Calculated properties

[BEEF-vdW on rescaled rev-vdW-DF2 geometries] S_Cu defect 3.7 Å below the Cu(110) surface (remark: the same calculation in rev-vdW-DF2 missed its lab check on pure metals): E_sub (S from H2S(g) − H2(g), Cu to Cu(s)) = 0.76 eV
[DFT-r2SCAN] ZnTe (F-43m, cubic), (110) APB, after in-plane rigid-body translation from the ideal structure, hole concentration 2×10²⁰ cm⁻³: expansion normal to the fault plane = 0.108 Å
[DFT-r2SCAN] low-density amorphous structure of InGaZnO4 at 5.24 grams per cubic centimetre, In atom (bonded to 6 O; 3.36 Å from the defect) (the higher in coupling of 2 such) at an O vacancy holding two H (charge 0; as two H on metals; the missing O was bonded to 2 Ga and 1 Zn; nearest metals Ga at 1.9 Å, Zn at 2.1 Å, Ga at 2.2 Å, In at 3.4 Å and Ga at 3.7 Å) (remark: such values missed their lab check, which had only other elements; a learned potential made the glass): ¹¹⁵In nuclear quadrupole coupling constant (C_Q) = -264 MHz, asymmetry parameter of the nuclear quadrupole interaction = 0.26
[ωB97M-V/SMD//B3LYP-D4] second transition state in the aqueous cleavage of the Si-O bond of Si(OCH3)2(CH=CH2)-OCH3 by OH⁻, 3 further explicit waters, etchant at 1 mol/L, associative path; at this point: Si-O breaks and H transfer: WBI(Si–O_leaving) = 0.19, intrinsic atomic orbital (IAO) charge on the Si center = 1.76 e, IAO charge q(O) of the leaving atom = -0.72 e